DFT results

With DFT (r2SCAN), we obtain for MgCu2GeTe3Se [No. 8] a formation energy from the elements of -0.39 eV/atom.
With DFT (r2SCAN), we obtain for Bi4O4TeSe [No. 65] a formation energy from the elements of -1.02 eV/atom.
Calculations on BeGeN2 [No. 122] with PET-OMat-S (machine-learned potential) yield a formation energy from the elements of -0.68 eV/atom.
With MACE-MPA-0+D3(BJ) (machine-learned potential), we obtain for InGaSSe [P63mc] a formation energy from the elements of -0.56 eV/atom.
With SOGGA11, we obtain for Sc2InAuO6 (scandium indium gold oxide) [No. 2] (remark: doubtful: it includes the strain energy of another functional's geometry) a formation energy from the elements of -1.74 eV/atom.
With BLYP, we obtain for Ca2C4N4Se3S [P1] (remark: doubtful: it includes the strain energy of another functional's geometry) a formation energy from the elements of -0.47 eV/atom.
With DFT (PBEsol), we obtain for Na2CuNbS4 (sodium copper niobium sulfide) [No. 121] a formation energy from the elements of -0.85 eV/atom.
Calculations on GaSc2In3N6 [P3m1] with DFT-LDA (remark: doubtful: it includes the strain energy of another functional's geometry) yield a formation energy from the elements of -0.79 eV/atom.
Calculations on SrCa2NAs [P4/mmm] with DFT (PBEsol) yield a formation energy from the elements of -1.09 eV/atom.
Calculations on YAgS2 (yttrium silver sulfide) [No. 156] with PET-OMAD-S (machine-learned potential) yield a formation energy from the elements of -1.37 eV/atom.
Calculations on Ba3Cr2S6 (barium chromium sulfide) [No. 139] with DFT (r2SCAN) yield a formation energy from the elements of -1.77 eV/atom.
Calculations on the Nb-Ir-Sn compound Nb6IrSn [No. 200] with optB88-vdW yield a formation energy from the elements of -0.23 eV/atom.
With DFT-LDA, we obtain for the Zr-Pt-Zn compound Zr6PtZn [No. 200] a formation energy from the elements of -0.38 eV/atom.
Calculations on LaNaOTe [No. 129] with DFT (PBEsol) yield a formation energy from the elements of -2.16 eV/atom.
With vdW-DF-cx, we obtain for the Ti-Ru-Pt-Al compound TiRuPtAl [No. 99] a formation energy from the elements of -0.89 eV/atom.
Calculations on SnGeSb2S5 [No. 160] with DFT-LDA yield a formation energy from the elements of -0.48 eV/atom.
Calculations on CoNi3In4 [Im-3m] with MACE-MPA-0 (machine-learned potential) yield a formation energy from the elements of -0.05 eV/atom.
Calculations on Cs2RhClBr5 [No. 107] with hybrid DFT (HSE06) yield a formation energy from the elements of -1.23 eV/atom.
Calculations on the Fe-Ni-Ag compound FeNi2Ag [No. 166] with PET-OMat-S (machine-learned potential) yield a formation energy from the elements of 0.15 eV/atom.
Calculations on the Sc-Cu-In compound ScCu4In [No. 216] with MS2 yield a formation energy from the elements of -0.31 eV/atom.
With DFT (r2SCAN), we obtain for the Hf-Ti-Pt compound HfTi2Pt9 [No. 164] a formation energy from the elements of -0.99 eV/atom.
Calculations on the Cu-Ir-Zn compound Cu2IrZn [No. 123] with PET-OMAD-S (machine-learned potential) yield a formation energy from the elements of -0.09 eV/atom.
With LAK, we obtain for NiCoS2 (nickel cobalt sulfide) [No. 115] (remark: not the ground state; doubtful: it includes the strain energy of another functional's geometry) a formation energy from the elements of -0.36 eV/atom.
Calculations on V2PdAsS4 [P-3m1] with PET-MAD-S 1.6 (machine-learned potential) yield a formation energy from the elements of -0.77 eV/atom.
With hybrid DFT (HSE06), we obtain for the Y-Rh-Ga compound YRh3Ga2 [No. 191] a formation energy from the elements of -0.97 eV/atom.
Calculations on the Ca-Rh-Ga compound CaRh3Ga2 [No. 191] with r2SCAN+SOC yield a formation energy from the elements of -0.70 eV/atom.
With OFR2, we obtain for TiPdGe (titanium palladium germanide) [No. 187] a formation energy from the elements of -0.64 eV/atom.
Calculations on Rb2NaRhI4Br2 [No. 12] with DFT-LDA yield a formation energy from the elements of -1.33 eV/atom.
With DFT (r2SCAN), we obtain for Cu4TiTeS3 [No. 8] a formation energy from the elements of -0.63 eV/atom.
Calculations on Ga3AlBi3As [Pm] with TM (remark: doubtful: it includes the strain energy of another functional's geometry) yield a formation energy from the elements of 0.07 eV/atom.
With r2SCAN+D4, we obtain for AgHI2 [No. 140] a formation energy from the elements of -0.16 eV/atom.
Calculations on AgZn2BO4 [No. 121] with rVV10 (remark: doubtful: it includes the strain energy of another functional's geometry) yield a formation energy from the elements of -1.59 eV/atom.